Task: estimate the PBEsol+DMFT result for a neutral vacant Sr site in cubic AlMoSr2O6 [No. 225] (40-atom cell).
Answer: largest paramagnetic-state d-shell local moment at long times 0.339 μ_B and maximum short-time (τ = 0) d-shell moment 1.593 μ_B

Q: What does HSEsol give for orthorhombic NiCuRuW [No. 47]?
A: The K0 is 283 GPa.

Task: estimate the LDA result for anti-ReO3 Cu3N.
Answer: calculated highest occupied to lowest unoccupied eigenvalue gap 0.154 eV

Task: estimate the SCAN+rVV10 result for Pd on the Sn site in A15 SnNb3 [No. 223] (1 in 8) (remark: doubtful: it includes the strain energy of another functional's geometry).
Answer: substitution energy E_sub 0.59 eV

Q: What does rev-vdW-DF2 give for the (11-20) surface of Hf2CSb [P63/mmc] (6.8 Å film)?
A: The density of states N(E) averaged over approximately EF ± 0.2 eV is 0.505 states/eV per atom.

Task: estimate the r²SCAN+rVV10 result for Se on the O site (next to 2 Sb and 1 Sc) in monoclinic ScSbO4 [No. 15] (1 in 16).
Answer: substitution energy E_sub 5.06 eV

Q: What does r²SCAN+D3(BJ) give for neutral Xe in an interstitial position in triclinic VS2N3Br2 [No. 2] (32-atom cell)?
A: The largest displacement magnitude among host-lattice atoms is 0.803 Å.

Q: What does PET-OMat-S (machine-learned potential) give for Au on the Pt site (13-fold site) in orthorhombic AlPt6Mg5 [No. 71] (1 in 12)?
A: The substitution energy E_sub is 0.86 eV.

Task: estimate the r²SCAN result for trigonal Ba3P2S8 [No. 164].
Answer: enthalpy of formation -1.51 eV per atom

Task: estimate the PBEsol result for Pb on the Al site (5-fold site) in monoclinic Al3Ag2La2 [No. 12] (1 in 12).
Answer: density of states N(E) averaged over approximately EF ± 0.4 eV 0.628 states/eV per atom

Q: What does HSE06 give for rhombohedral ZnCaSbH [No. 166]?
A: The calculated maximum bandgap in the neighbourhood of the Fermi energy is 1.131 eV and the calculated highest occupied to lowest unoccupied eigenvalue gap is 1.131 eV.

Q: What does GW (G₀W₀@r²SCAN) give for the (100) surface of In3P2As [C2] (12.6 Å film)?
A: The calculated Eg is 1.82 eV.

Task: estimate the mBEEF result for Hg on the Ag site in cubic FeAgRb2F6 [No. 225] (1 in 4) (remark: not the ground state; doubtful).
Answer: net magnetic moment of the simulation cell (spin only) 19 μ_B

Task: estimate the r²SCAN result for rhombohedral Pd3Ir2 [No. 166].
Answer: lattice parameter a 2.745 Å, c-axis lattice parameter 33.52 Å, theoretical density 16.03 g/cm3, ⟨dNN⟩ 2.706 Å and shortest nearest-neighbor distance 2.648 Å

Task: estimate the HSE06 result for rhombohedral Zn4Cd3S4Se3 [No. 160].
Answer: calculated maximum bandgap in the neighbourhood of the Fermi energy 1.765 eV and calculated highest occupied to lowest unoccupied eigenvalue gap 1.765 eV

Task: estimate the rev-vdW-DF2 result for the (10-11) surface of SnTe2 [P-3m1] (9.3 Å film).
Answer: density of states N(E) averaged over approximately EF ± 0.2 eV 0.781 states/eV per atom

Q: What does PBEsol give for Ti on the Ta site in rhombohedral Ta2Ba3O8 [No. 166] (1 in 4)?
A: The net magnetic moment of the simulation cell (spin only) is 1 μ_B and the highest spin magnetic moment among all atomic sites is 0.273 μ_B.

Task: estimate the SevenNet-0 (machine-learned potential) result for triclinic BiAuSbF12 [No. 1] (remark: doubtful: it includes the strain energy of another functional's geometry).
Answer: enthalpy of formation -1.74 eV per atom

Q: What does r²SCAN+SOC give for monoclinic Cu2Ni5La5 [No. 12]?
A: The density of states N(E) averaged over approximately EF ± 0.4 eV is 0.668 states/eV per atom.

Task: estimate the LDA result for the (010) face of orthorhombic Ga3NAsSb [No. 44] (3.9 Å film) (remark: doubtful: the k-points may have missed a band edge, or a crossing of bands).
Answer: density of states N(E) averaged over approximately EF ± 0.2 eV 0.058 states/eV per atom

Task: estimate the HSE06 result for trigonal Al3Cu2Co [No. 156].
Answer: density of states N(E) averaged over approximately EF ± 0.2 eV 0.253 states/eV per atom, spin polarisation near the Fermi level -0.05 % and highest spin magnetic moment among all atomic sites 1.720 μ_B

Task: estimate the r²SCAN result for monoclinic CuFe2ZrHf [No. 9].
Answer: volume 15.2 Å³ per atom

Task: estimate the PBEsol result for the (001) face of orthorhombic ZnNi5Pt6 [No. 71] (5.7 Å film).
Answer: electron work function 5.40 eV

Task: estimate the rVV10 result for a sheet of MoSTe [Pmmn] (1 layer).
Answer: E_vac − E_CBM 4.16 eV

Q: What does HSE06 give for the (110) face of tetragonal Cu2Ti3Hf [No. 99] (8.4 Å film) (remark: doubtful: it includes the strain energy of another functional's geometry)?
A: The surface energy γ is 2.16 J/m².

Q: What does r²SCAN give for rhombohedral SnAg3Y3Se8 [No. 166]?
A: The lattice parameter a is 8.192 Å and the c-axis lattice parameter is 19.70 Å.

Task: estimate the HSE06 result for tetragonal SnCaSeS [No. 119].
Answer: enthalpy of formation -1.30 eV per atom

Q: What does r²SCAN give for orthorhombic Ni3CoZr4 [No. 25]?
A: The lattice parameter a is 3.248 Å, the b is 4.052 Å and the c-axis lattice parameter is 9.958 Å.

Q: What does r²SCAN give for RePt3Fe4 [Fmm2] (remark: not the ground state; doubtful: it includes the strain energy of another functional's geometry)?
A: The ReFe–PtFe mixing energy (Pmma endmembers as reference) is 126.1 meV per atom.

Task: estimate the HSE06 result for orthorhombic Pb2Sn2GeSTe4 [No. 44] (remark: doubtful: it includes the strain energy of another functional's geometry).
Answer: Sn2Ge3STe4–Sn2Pb3STe4 mixing energy (Cm endmembers as reference) -10.92 meV per atom

Q: What does HISS give for a neutral Cu-on-Pt antisite (site 3 of 4) in tetragonal Sn2CuPt9 [No. 123] (24-atom cell)?
A: The density of states N(E) averaged over approximately EF ± 0.4 eV is 0.444 states/eV per atom.

Q: What does PBEsol give for Ca2AlBiO6 [P21/c]?
A: The average electron effective mass is 0.70 m_0.